Computed values

Calculations on the Hf_Ga–Zn_Ga center in beta-Ga₂O₃ with HSE06 hybrid DFT yield an ε(+/0) − Ev of 0.58 eV and an Ec − ε(+/0) of 3.60 eV.

Calculations on V_N in SrSi₇N₁₀ (space group Pc, monoclinic) (Wyckoff position 2a (0.63, 0.13, 0.3)) with DD-RSH-CAM (remark: further charges may be stable) yield an ε(-/2-) − Ev of 5.23 eV, an Ec − ε(-/2-) of 1.10 eV, an ε(2-/3-) − Ev of 5.58 eV and an Ec − ε(2-/3-) of 0.75 eV.